Calculated properties

- O-covered Rh(100) at a coverage of 10.5 O atoms/nm², starting from the clean surface, 1.15 nm² surface cell: r2SCAN+rVV10 (remark: a rebuilt layer, which a real surface needn't reach; from a provisional projection; its electronic state is in doubt) ICOHP_avg,before of retained Rh–Rh back bonds for surface Rh that ends up bonded to 2 added O -1.34 eV, avg. ICOHP (Rh–Rh back bonds, intact), after modification, surface Rh bound to 2 added O -0.99 eV